We ran HISS on orthorhombic Y2Mn2FeCoGe4 (C222) and found that its density of states within about 0.2 eV of the Fermi level is 0.242 states/eV per atom, its spin polarisation near the Fermi level is -32.42 % and its largest spin moment on one atom is 4.178 μB.